{"formula": "La2SiO5", "sg": "P21/c", "case": "Hf substituting for La (7-fold site), 1 in 8", "xc": "DFT (PBEsol)", "net spin magnetic moment per cell [μB]": 1}
{"formula": "rhombohedral antimony telluride", "case": "substitutional rhenium on the antimony site, 1 in 14", "xc": "DFT (PBEsol)", "remark": "doubtful", "net spin magnetic moment per cell [μB]": 0.364, "max. atomic spin moment m_s [μB]": 0.228}
{"formula": "InGa2Al2P5", "sg": "No. 8", "case": "neutral phosphorus vacancy (next to 1 Al, 1 Ga and 2 In), 30-atom cell", "xc": "DFT (PBEsol)", "remark": "doubtful: the moment doesn't fit the electron count, so bands are partly filled on this k-mesh", "net spin magnetic moment per cell [μB]": 0.856, "max. atomic spin moment m_s [μB]": 0.103}
{"formula": "MgVO2", "sg": "No. 141", "case": "substitutional zirconium on the vanadium site, 1 in 8", "xc": "DFT (PBEsol)", "remark": "doubtful: the moment doesn't fit the electron count, so bands are partly filled on this k-mesh", "net spin magnetic moment per cell [μB]": 2.399, "max. atomic spin moment m_s [μB]": 1.970}
{"formula": "Rb2ThPbS4", "sg": "No. 10", "case": "neutral lead antisite on the thorium site, 32-atom cell", "xc": "DFT-LDA", "remark": "doubtful", "net spin magnetic moment per cell [μB]": 0.002}
{"formula": "Sc4In2AlN7", "sg": "No. 8", "case": "neutral scandium vacancy (site 1 of 4), 42-atom cell", "xc": "AM05", "remark": "doubtful: the moment doesn't fit the electron count, so bands are partly filled on this k-mesh", "net spin magnetic moment per cell [μB]": 0.771, "max. atomic spin moment m_s [μB]": 0.299}
{"formula": "In4PAs2Sb", "sg": "No. 82", "case": "neutral arsenic self-interstitial, 32-atom cell", "xc": "DFT (PBEsol)", "remark": "doubtful", "net spin magnetic moment per cell [μB]": 0.184, "max. atomic spin moment m_s [μB]": 0.041}
{"formula": "thortveitite (scandium disilicate)", "sg": "No. 12", "case": "substitutional iridium on the silicon site, 1 in 8", "xc": "DFT (PBEsol)", "net spin magnetic moment per cell [μB]": 1, "max. atomic spin moment m_s [μB]": 0.430}
{"formula": "WNiAl2", "sg": "No. 225", "case": "substitutional manganese on the nickel site, 12.5% Mn", "xc": "SCAN+rVV10", "remark": "doubtful", "net spin magnetic moment per cell [μB]": 3.757}
{"formula": "Ga3AlN3P", "sg": "R3m", "case": "C substituting for N, 1 in 12", "xc": "PBEsol+D3(BJ)", "remark": "doubtful: the moment doesn't fit the electron count, so bands are partly filled on this k-mesh", "net spin magnetic moment per cell [μB]": 0.742, "max. atomic spin moment m_s [μB]": 0.246}
{"formula": "K2BaCd2Te4", "sg": "No. 2", "case": "substitutional antimony on the cadmium site, 1 in 6", "xc": "DFT (PBEsol)", "net spin magnetic moment per cell [μB]": 1, "max. atomic spin moment m_s [μB]": 0.318}
{"formula": "β-vanadium pentoxide", "case": "substitutional nickel on the vanadium site (4-fold site), 1 in 8", "xc": "rVV10", "net spin magnetic moment per cell [μB]": 1, "max. atomic spin moment m_s [μB]": 0.477}